According to rev-vdW-DF2, Ag3TeS3 (P21/m) has a density of states within about 0.4 eV of the Fermi energy of 0.241 states/eV per atom.

According to r2SCAN+SOC, Ni5Cu3In4 (P2/m) has a density of states within about 0.4 eV of the Fermi energy of 0.504 states/eV per atom.

At the r2SCAN meta-GGA level, V₄CrMn₃ (P4/mmm, #123) (remark: doubtful: the average over energy may be far from the value at the Fermi level itself, and can even change the other way) shows a density of states within about 0.4 eV of the Fermi energy of 0.524 states/eV per atom.

At the HSE06+D3(BJ) level, Bi(Te) (site 4 of 5) in Pt₅S₂Se₃Te₅ (P3m1, #156) (1 in 15) shows a density of states within about 0.4 eV of the Fermi energy of 0.212 states/eV per atom.

According to HISS, Au(Pt) in Cr3Si-type Ti₃Pt (1 in 8) (remark: doubtful: the cell isn't fully relaxed) has a density of states within about 0.4 eV of the Fermi energy of 0.752 states/eV per atom.

At the HSE06 hybrid DFT level, a neutral Ag-on-Rh antisite in RhAg7 (Fm-3m) (32-atom cell) shows a density of states within about 0.4 eV of the Fermi energy of 0.250 states/eV per atom.

According to MS1, Zr₂Ru₃NiSi₃ (Amm2, #38) has a density of states within about 0.4 eV of the Fermi energy of 0.582 states/eV per atom.

At the AM05 level, V(Rh)⁰ in Y₂HfRh₂ (P4/mbm, #127) (30-atom cell) shows a density of states within about 0.4 eV of the Fermi energy of 0.821 states/eV per atom.

According to DFT (PBEsol), Cd(Mg) in MgHfBi (I4/mmm, #139) (25% Cd) has a density of states within about 0.4 eV of the Fermi energy of 0.441 states/eV per atom.

According to optB86b-vdW, Y₅Ru₂Au (Fmmm, #69) has a density of states within about 0.4 eV of the Fermi energy of 0.815 states/eV per atom.

According to r2SCAN meta-GGA, Zn(Ag) in Hf₂AgCu (P4mm, #99) (1 in 8) has a density of states within about 0.4 eV of the Fermi energy of 0.480 states/eV per atom.

According to DFT (PBEsol), Sr₃Pd₂Al₉ (Immm, #71) has a density of states within about 0.4 eV of the Fermi energy of 0.409 states/eV per atom, an arithmetic mean of the Voigt and Reuss shear moduli of 45.84 GPa, a Young's modulus (Voigt–Reuss–Hill average) of 108.4 GPa and a Poisson's ratio νH in the Hill approximation of 0.182.

According to DFT (PBEsol), a substitutional vanadium impurity at the Nb site in Nb₂Ni₇ (C2/m, #12) (12.5% V) has a density of states within about 0.4 eV of the Fermi energy of 0.933 states/eV per atom.

According to r2SCAN+SOC, a neutral As vacancy in GaAl3N3As (P3m1) (32-atom cell) has a density of states within about 0.4 eV of the Fermi energy of 0.132 states/eV per atom.

According to HSE06 hybrid DFT, V(Si)⁰ in MgLaNi₂Si₂ (P3̄m1, #164) (24-atom cell) has a density of states within about 0.4 eV of the Fermi energy of 0.443 states/eV per atom.

According to MS0, Nᵢ⁰ in ordered W₀.₈₇₅Mo₀.₁₂₅ (R3̄m, #166) (32-atom cell) has a density of states within about 0.4 eV of the Fermi energy of 0.523 states/eV per atom.